Computed values

At the r²SCAN level, monoclinic SrPb2Br6·5H2O (C2/c) shows a H 1s electron count per atom (filled states) of 0.4, a band center ε_1s − E_VBM of occupied H states of -7.13 eV, a Br 4p electron count per atom (filled states) of 5.5 and a band center ε_4p − E_VBM of occupied Br states of -1.04 eV.
According to r²SCAN, NaPu3S4 (Cmmm) has an E_f of -2.06 eV/atom.
At the r²SCAN level, tetragonal ErAu4 (I4/m) shows an ε_2^inter(3 eV) of 10 and an ε_2^inter(5 eV) of 7.7.
At the r2SCAN+rVV10 shifted to the HSE06 gap level, orthorhombic RbNa2I3 (Immm) shows a photon energy hν at the 1 per micron onset of direct absorption of 4.63 eV, a calculated absorption edge offset above E_g of 0.19 eV, a photon energy hν at the 10 per micron onset of direct absorption of 5.37 eV, a coefficient of direct absorption for 589 nm light of 0.00 per μm and an ideal PCE at 0.5 μm absorber thickness (direct transitions only) of 0.0 %.
At the r2SCAN shifted to the HSE06 gap with spin–orbit coupling level, rhombohedral Li2CaPbBr6 (R3) shows a photon energy hν at the 1 per micron onset of direct absorption of 3.88 eV, a calculated absorption edge offset above E_g of 0.06 eV, a photon energy hν at the 10 per micron onset of direct absorption of 3.92 eV, a coefficient of direct absorption for 589 nm light of 0.00 per μm and an ideal PCE at 0.5 μm absorber thickness (direct transitions only) of 0.1 %.
At the r²SCAN level, Sr5In4Al (P4/mmm) shows an In 5s electron count per atom (filled states) of 1.6, a DOS-weighted average of E − E_F over occupied In 5s states of -5.17 eV, an In 5p electron count per atom (filled states) of 2.6, a DOS-weighted average of E − E_F over occupied In 5p states of -1.21 eV, an Al 3p electron count per atom (filled states) of 2.6 and a DOS-weighted average of E − E_F over occupied Al 3p states of -1.13 eV.
At the HSE level, rhombohedral La2ZnNiO6 (R-3) shows a calculated band-gap energy of 2.15 eV.
According to r²SCAN, orthorhombic Y2GaSe (Cmcm) has an E_f of -1.44 eV/atom.
At the r²SCAN level, rhombohedral Ca3Mg2Ni13 (R-3m) shows a total magnetic moment per atom of 0.26 μ_B/atom.
At the r²SCAN level, orthorhombic CaY5Zn6 (Cmmm) shows a Drude plasma frequency of 3.77 eV, an rms band velocity at the Fermi level of 4.16 ×10⁵ m/s, a ρ_0 × λ of 15.1 ×10⁻¹⁶ Ω m², a lowest plasma frequency ω_p of 3.35 eV, a highest plasma frequency ω_p in any direction of 3.98 eV and a product of resistivity and electron mean free path along the most favourable axis of 13.6 ×10⁻¹⁶ Ω m².
According to r²SCAN, Pd5CuAl4 (P4/mmm) has a reflectance dip wavelength of 410 nm and a minimum reflectance of the dip of 30 %.
According to HSE, monoclinic RbKFe2S4 (C2) has a calculated band-gap energy of 2.45 eV.
According to r²SCAN, rhombohedral Rb4TlY3O8 (R-3m) has a calculated band-gap energy of 2.06 eV.
According to r²SCAN, rhombohedral Mg2AgAu4In (R-3m) has an E_f of -0.39 eV/atom.
At the r2SCAN+U level, orthorhombic V3O5F (Amm2) shows a V 3d electron count per atom (filled states) of 3.0, a band center ε_3d − E_VBM of occupied V states of -3.41 eV, an O 2p electron count per atom (filled states) of 4.9, a band center ε_2p − E_VBM of occupied O states of -4.33 eV, a F 2p electron count per atom (filled states) of 5.6 and a band center ε_2p − E_VBM of occupied F states of -6.11 eV.
According to r2SCAN+U, cubic NbVF6 (Fm-3m) (remark: elastically unstable) has an elastic stiffness C11 of 229 GPa, an elastic stiffness C12 of 8.5 GPa and an elastic stiffness C44 of 2.5 GPa.
At the r²SCAN level, orthorhombic NaBa3Nd3Si6O20 (Ama2) shows a m_e*[010] of 0.51 m₀, an electron m* (∥ c) of 0.51 m₀ and an electron effective mass along a of 0.52 m₀.
According to r²SCAN, tetragonal Mn2Au (I4/mmm) has an ε_1 at 633 nm of 8.7 and an imaginary part of the dielectric function at 633 nm of 19.
According to HSE, monoclinic K2MgZrSe4 (P2/m) has a calculated band-gap energy of 1.58 eV.
At the r2SCAN+rVV10 level, rhombohedral NaBa3SbS6 (R-3c) shows a Bader partial charge averaged over Na sites of 0.86 e, a Bader partial charge averaged over Ba sites of 1.50 e, a Bader partial charge averaged over Sb sites of 1.73 e and a Bader partial charge averaged over S sites of -1.18 e.
According to r²SCAN, K2RhTe3O12 (R-3m) has a Weiss temperature of -19 K.
According to r²SCAN, Na3Hg2F8 (C2/m) has a Hg-projected spin moment magnitude from a calculation with spin-orbit coupling of 0.16 μ_B and a total spin moment M_spin with spin–orbit coupling (SOC) of 0.96 μB per formula unit.
According to r²SCAN, CrNiIr (P21/m) has a Cr-projected spin moment magnitude from a calculation with spin-orbit coupling of 2.06 μ_B.
At the r²SCAN level, tetragonal Ca5La (P4/mmm) shows an electric field gradient (EFG) V_zz at lanthanum nuclei of 1.36 ×10²¹ V/m², an electric field gradient asymmetry η at the lanthanum nucleus of 0.00, an unsigned quadrupole coupling constant (QCC) of La of 6.77 MHz and a maximum lanthanum nuclear quadrupole resonance (NQR) frequency of 1.45 MHz.
According to r²SCAN, tetragonal Y2Pd4InSi3 (P-4m2) has an elastic stiffness C11 of 184 GPa, an elastic stiffness C12 of 78.7 GPa, an elastic stiffness C13 of 122 GPa, an elastic stiffness C33 of 174 GPa, an elastic stiffness C44 of 50.2 GPa and an elastic stiffness C66 of 45.5 GPa.
According to r²SCAN, monoclinic V6W3Mo (P21/m) has an average volume per atom of 14.2 Å^3/atom.
At the r2SCAN with spin–orbit coupling level, KCuP2Se5 (P21/c) shows a magnitude of the valence-band spin splitting of 0.00 meV, a spin-splitting coefficient α_VB of 0.00 eV Å, a magnitude of the conduction-band spin splitting of 0.00 meV and a k-linear conduction-band spin-splitting coefficient of 0.00 eV Å.
According to r²SCAN, orthorhombic MgIr6Al5 (Immm) has an optical absorption per unit volume of a small spherical particle in water between 400 and 700 nm of 16 μm²/μm³ and an optical absorption per unit volume of a small spherical particle in water between 700 and 1350 nm of 7.4 μm²/μm³.
At the r²SCAN level, orthorhombic LaY3 (Cmmm) shows a normalized volume derivative of the magnetic moment, (V/M)(dM/dV) of 5.83 and a K of 28.7 GPa.
According to r2SCAN+rVV10, monoclinic Ca5Au2Sb5 (C2/m) has an Au 5d electron count per atom (filled states) of 9.8, a DOS-weighted average of E − E_F over occupied Au 5d states of -5.18 eV, a Sb 5s electron count per atom (filled states) of 1.8, a DOS-weighted average of E − E_F over occupied Sb 5s states of -9.47 eV, a Sb 5p electron count per atom (filled states) of 4.4 and a DOS-weighted average of E − E_F over occupied Sb 5p states of -2.62 eV.
According to r²SCAN, hexagonal YMgIn (P-62m) has a calculated band-gap energy of 0.00 eV.
According to r²SCAN, tetragonal NiRhIn2 (P4/mmm) (remark: metallic, and in good metals electrons carry most of the heat) has a Pugh's ratio B/G of 3.47, a longitudinal wave velocity of 4.53 km s⁻¹, a transverse speed of sound of 2.07 km s⁻¹, a mean acoustic wave velocity of 2.33 km s⁻¹, a Debye temperature θ_D of 276 K and a minimum lattice thermal conductivity of 0.77 W/(m·K).